{"compound": "F-43m GaP(100) on Fm-3m SrO(100)", "method": "r2SCAN+rVV10", "work of separation per unit area [J/m^2]": 0.942, "minimum distance across the interface d_min [angstrom]": 1.88, "interface dipole [eV]": 2.59}
{"compound": "GaHf3C2", "space_group": "#194", "method": "r²SCAN", "net magnetization [μB per atom]": 0.00}